Formula	Symmetry	Case	Functional	Remark	Result
low quartz (SiO2)	-	Li_{i}–B_{Si} center, most stable geometry for each charge state	HSE	energies and stresses disagree on it; not checked against measurements	relaxation volume of the defect with charge +1, electron chemical potential at the VBM 1.0 Å³; V_rel (q = +1, EF = CBM) 17.9 Å³
ZrHfO4	Pc, #7	Sc_{Hf}–N_{O} center, ordered phase of the alloy, minimum-energy defect configuration at each q	r²SCAN	not checked against measurements	relaxation volume of the defect with charge +1, electron chemical potential at the VBM 4.7 Å³; V_rel (q = +1, EF = CBM) 6.8 Å³
Al	Fm-3m, #225	P_{i}, minimum-energy P site, 6 Al in the coordination shell, with Al dislodged from host lattice sites	r²SCAN	rough, from a coarse k-mesh	V_rel 24.4 Å³
zircon (ZrSiO4)	-	P_{Si}–F_{O} center, most stable geometry for each charge state	HSE	not checked against measurements	Ω_rel at q = 0 2.3 Å³; biaxial strain coefficient of the formation energy, (001) plane, tensile strain positive, charge state q = 0 9 meV/%; lowest slope of formation energy vs. tensile strain among defect orientations, uniaxial stress along [100], charge 0 -11 meV/%; highest slope of formation energy vs. tensile strain among defect orientations, uniaxial stress along [100], charge 0 20 meV/%
zinc-blende CdTe	-	v_{Te}–As_{Te} center, most stable geometry for each charge state	DD-r2SCAN	not checked against measurements	relaxation volume of the defect with charge +1, electron chemical potential at the VBM 16.3 Å³; V_rel (q = +1, EF = CBM) 29.7 Å³; biaxial strain coefficient of the defect formation energy ((001) plane, tensile positive), lowest value over all orientations, charge state +1, Fermi energy at the valence-band edge -29 meV/%; maximum dE_f/dε over defect orientations for biaxial tensile strain in the (001) plane, q = +1, EF at the VBM -28 meV/%; strain derivative of the defect formation energy for uniaxial stress along [110] (tensile strain positive), charge state +1, EF at the VBM, minimum over defect orientations -16 meV/%; max. dE_f/dε over orientations (uniaxial stress ∥ [110], tensile ε > 0, q = +1, EF = E_VBM) -13 meV/%
c-In2O3	-	Te_{O}, most stable geometry for each charge state	HSE	not checked against measurements	Ω_rel at q = 0 26.5 Å³; minimum dE_f/dε over defect orientations for biaxial tensile strain in the (001) plane, charge state 0 -330 meV/%; largest (most positive or least negative) strain derivative of the formation energy among defect orientations, (001) biaxial tension, q = 0 -217 meV/%; lowest slope of formation energy vs. tensile strain among defect orientations, uniaxial stress along [110], charge 0 -172 meV/%; highest slope of formation energy vs. tensile strain among defect orientations, uniaxial stress along [110], charge 0 -46 meV/%
4H-SiC	-	vanadium on the Si site paired with P on the Si site, most stable geometry for each charge state	HSE	the pair may not be bound; not checked against measurements	relaxation volume of the defect with charge +2, electron chemical potential at the VBM -0.6 Å³; V_rel (q = +2, EF = CBM) 0.2 Å³; biaxial strain coefficient of the formation energy ((001) plane, tensile strain positive) in charge state +2, Fermi energy at the valence-band maximum -89 meV/%; strain derivative of the defect formation energy for uniaxial stress along [100] (tensile strain positive), charge state +2, EF at the VBM, minimum over defect orientations -51 meV/%; max. dE_f/dε over orientations (uniaxial stress ∥ [100], tensile ε > 0, q = +2, EF = E_VBM) -23 meV/%
m-ZrO2	-	F_{O}–Ca_{Zr} center, most stable geometry for each charge state	DD-r2SCAN	not checked against measurements	relaxation volume of the defect with charge -1, electron chemical potential at the VBM 8.2 Å³; V_rel (q = -1, EF = CBM) 7.9 Å³; biaxial strain coefficient of the formation energy ((001) plane, tensile strain positive) in charge state -1, Fermi energy at the valence-band maximum -134 meV/%; rate of change of formation energy with axial tensile strain, stress applied along [100] only, charge -1, electron chemical potential at the valence band maximum -91 meV/%